First-principles data

Ba2PmPaS6 (P21/c) by r2SCAN+rVV10 → mean atoms-in-molecules (AIM) basin volume for Ba 27.4 Å^3, mean atoms-in-molecules (AIM) basin volume for Pm 18.1 Å^3, mean atoms-in-molecules (AIM) basin volume for Pa 18.4 Å^3, mean atoms-in-molecules (AIM) basin volume for S 31.9 Å^3
NiGeS3 (C2/m) by r2SCAN+rVV10 → mean atoms-in-molecules (AIM) basin volume for Ni 12.9 Å^3, mean atoms-in-molecules (AIM) basin volume for Ge 12.6 Å^3, mean atoms-in-molecules (AIM) basin volume for S 25.2 Å^3
Fr2SiS4 (C2/m) by r2SCAN+rVV10 → mean atoms-in-molecules (AIM) basin volume for Fr 42.7 Å^3, mean atoms-in-molecules (AIM) basin volume for Si 5.9 Å^3, mean atoms-in-molecules (AIM) basin volume for S 33.1 Å^3
La2SiTe (R-3m) by r2SCAN+rVV10 → mean atoms-in-molecules (AIM) basin volume for La 24.3 Å^3, mean atoms-in-molecules (AIM) basin volume for Si 37.7 Å^3, mean atoms-in-molecules (AIM) basin volume for Te 43.4 Å^3
Ni2AuIn (I-4m2) by r²SCAN → mean atoms-in-molecules (AIM) basin volume for Ni 12.3 Å^3, mean atoms-in-molecules (AIM) basin volume for Au 18.9 Å^3, mean atoms-in-molecules (AIM) basin volume for In 14.4 Å^3
Ba2InF8 (C2/m) by r²SCAN → mean atoms-in-molecules (AIM) basin volume for Ba 22.9 Å^3, mean atoms-in-molecules (AIM) basin volume for In 11.0 Å^3, mean atoms-in-molecules (AIM) basin volume for F 13.8 Å^3
Sc4MgNi5 (P4/mmm) by r²SCAN → mean atoms-in-molecules (AIM) basin volume for Sc 10.7 Å^3, mean atoms-in-molecules (AIM) basin volume for Mg 5.7 Å^3, mean atoms-in-molecules (AIM) basin volume for Ni 20.8 Å^3
Ca5NbN5 (Pbcm) by r²SCAN → mean atoms-in-molecules (AIM) basin volume for Ca 13.4 Å^3, mean atoms-in-molecules (AIM) basin volume for Nb 12.5 Å^3, mean atoms-in-molecules (AIM) basin volume for N 19.8 Å^3
TlPbTeI (R3m) by r2SCAN+rVV10 → mean atoms-in-molecules (AIM) basin volume for Tl 34.1 Å^3, mean atoms-in-molecules (AIM) basin volume for Pb 28.4 Å^3, mean atoms-in-molecules (AIM) basin volume for Te 42.7 Å^3, mean atoms-in-molecules (AIM) basin volume for I 47.0 Å^3
BaCrSe2 (P4/nmm) by r2SCAN+rVV10 → mean atoms-in-molecules (AIM) basin volume for Ba 28.1 Å^3, mean atoms-in-molecules (AIM) basin volume for Cr 12.9 Å^3, mean atoms-in-molecules (AIM) basin volume for Se 33.9 Å^3
FePd6Sb (P4/mmm) by r²SCAN → mean atoms-in-molecules (AIM) basin volume for Fe 11.0 Å^3, mean atoms-in-molecules (AIM) basin volume for Pd 15.7 Å^3, mean atoms-in-molecules (AIM) basin volume for Sb 17.0 Å^3
SrMgCr(PO4)2 (P-1) by r2SCAN+U → mean atoms-in-molecules (AIM) basin volume for Sr 17.0 Å^3, mean atoms-in-molecules (AIM) basin volume for Mg 5.1 Å^3, mean atoms-in-molecules (AIM) basin volume for Cr 10.2 Å^3, mean atoms-in-molecules (AIM) basin volume for P 2.8 Å^3, mean atoms-in-molecules (AIM) basin volume for O 14.6 Å^3
SrB2S4 (Cccm) by r²SCAN → mean atoms-in-molecules (AIM) basin volume for Sr 19.3 Å^3, mean atoms-in-molecules (AIM) basin volume for B 3.8 Å^3, mean atoms-in-molecules (AIM) basin volume for S 27.4 Å^3
Cu6Zn8Al (R-3) by r²SCAN → mean atoms-in-molecules (AIM) basin volume for Cu 14.4 Å^3, mean atoms-in-molecules (AIM) basin volume for Zn 14.6 Å^3, mean atoms-in-molecules (AIM) basin volume for Al 8.7 Å^3
Rb2CdGeI6 (R-3) by r2SCAN+rVV10 → mean atoms-in-molecules (AIM) basin volume for Rb 31.7 Å^3, mean atoms-in-molecules (AIM) basin volume for Cd 18.7 Å^3, mean atoms-in-molecules (AIM) basin volume for Ge 18.9 Å^3, mean atoms-in-molecules (AIM) basin volume for I 49.6 Å^3
Hf4Co3Ru (I4/mmm) by r²SCAN → mean atoms-in-molecules (AIM) basin volume for Hf 13.8 Å^3, mean atoms-in-molecules (AIM) basin volume for Co 17.4 Å^3, mean atoms-in-molecules (AIM) basin volume for Ru 22.3 Å^3
DyRh2Si2 (I4/mmm) by r²SCAN → mean atoms-in-molecules (AIM) basin volume for Dy 15.7 Å^3, mean atoms-in-molecules (AIM) basin volume for Rh 18.6 Å^3, mean atoms-in-molecules (AIM) basin volume for Si 13.9 Å^3
Sc6CS2 (P21/c) by r²SCAN → mean atoms-in-molecules (AIM) basin volume for Sc 15.5 Å^3, mean atoms-in-molecules (AIM) basin volume for C 18.3 Å^3, mean atoms-in-molecules (AIM) basin volume for S 25.8 Å^3
BaMgZn2Ga (Imm2) by r²SCAN → mean atoms-in-molecules (AIM) basin volume for Ba 27.8 Å^3, mean atoms-in-molecules (AIM) basin volume for Mg 9.0 Å^3, mean atoms-in-molecules (AIM) basin volume for Zn 25.6 Å^3, mean atoms-in-molecules (AIM) basin volume for Ga 30.6 Å^3
Co3(BO3)(PO4) (Cm) by r2SCAN+U → mean atoms-in-molecules (AIM) basin volume for Co 9.9 Å^3, mean atoms-in-molecules (AIM) basin volume for B 1.7 Å^3, mean atoms-in-molecules (AIM) basin volume for P 2.7 Å^3, mean atoms-in-molecules (AIM) basin volume for O 14.0 Å^3
La4PdGe (Pmmn) by r²SCAN → mean atoms-in-molecules (AIM) basin volume for La 25.9 Å^3, mean atoms-in-molecules (AIM) basin volume for Pd 33.3 Å^3, mean atoms-in-molecules (AIM) basin volume for Ge 31.7 Å^3
CaCuGa5 (P4/mmm) by r²SCAN → mean atoms-in-molecules (AIM) basin volume for Ca 12.5 Å^3, mean atoms-in-molecules (AIM) basin volume for Cu 14.7 Å^3, mean atoms-in-molecules (AIM) basin volume for Ga 19.8 Å^3
Au4AlGe (C2/c) by r²SCAN → mean atoms-in-molecules (AIM) basin volume for Au 21.5 Å^3, mean atoms-in-molecules (AIM) basin volume for Al 6.5 Å^3, mean atoms-in-molecules (AIM) basin volume for Ge 15.5 Å^3
NaSc3Br8 (Cmc21) by r2SCAN+rVV10 → mean atoms-in-molecules (AIM) basin volume for Na 9.1 Å^3, mean atoms-in-molecules (AIM) basin volume for Sc 11.7 Å^3, mean atoms-in-molecules (AIM) basin volume for Br 36.4 Å^3